DFT results

Within r²SCAN, tetragonal TiPd2Cu (space group I4/mmm, tetragonal) is found to have a volume of 14.1 Å³/atom.
monoclinic C18H17N3O (space group P21, monoclinic) was studied in r2SCAN+rVV10, where its energy above hull equals 168 meV/atom, its cohesive energy equals 5.10 eV/atom and its density equals 1.37 g/cm³.
Within r2SCAN shifted to the HSE06 gap, K2NaRhH6 (space group P-3m1) is found to have a refractive index at long wavelengths of 1.68, an electronic permittivity of 2.81, a refractive index at 589 nm of 1.72, a birefringence at long wavelengths of 0.021, a birefringence at 589 nm of 0.026 and a Abbe number of 24.
Within r2SCAN+rVV10, monoclinic C10H24Br2GeP2 (space group C2/c, monoclinic) is found to have an energy above hull of 43 meV/atom, a cohesive energy of 4.00 eV/atom and a density of 1.89 g/cm³.
orthorhombic C12H18F4O6 (space group P21212, orthorhombic) was studied in r2SCAN+rVV10, where its electron mass (along a) equals 2.6 m_e.
Within r²SCAN, trigonal BaMg5As4 (space group P-3m1, trigonal) is found to have an elastic constant (C11) of 93.6 GPa, an elastic constant (C12) of 44.4 GPa, an elastic constant (C13) of 27.0 GPa, an elastic constant (C33) of 99.9 GPa, an elastic constant (C44) of 30.2 GPa and an elastic constant (C14) of -9.2 GPa.
Within r²SCAN, monoclinic Cu5Au2 (space group C2/m, monoclinic) is found to have a theoretical band gap of 0.00 eV.
Within r²SCAN, orthorhombic SnO2 (space group Pnma, orthorhombic) is found to have a distance to the next valence band of 0.00 eV.